First-principles data

interstitial H in a non-crystalline In-Sn-Zn mixed oxide (In:Sn:Zn = 1:1:1 by moles of metal), realization no. 3 of the 150-atom cell
functional: r2SCAN + transition-state theory
remark: a learned potential made the glass; the activation energy is too high, to judge by measurements on In-Ga-Zn oxides
activation energy of the defect's diffusivity (charge +1, 100 to 400 °C): 0.94 eV
log10 of the diffusivity's Arrhenius prefactor in cm²/s (charge +1, 100 to 400 °C): -3.2

interstitial H in amorphous In-Si-Zn oxide (In:Si:Zn = 3:1:2), 145-atom sample no. 6
functional: DD-PBE0 + transition-state theory with r2SCAN prefactors
remark: a learned potential made the glass; the activation energy is too high, to judge by measurements on In-Ga-Zn oxides
activation energy of the defect's diffusivity (charge +1, 100 to 400 °C): 1.08 eV
log10 of the diffusivity's Arrhenius prefactor in cm²/s (charge +1, 100 to 400 °C): -2.0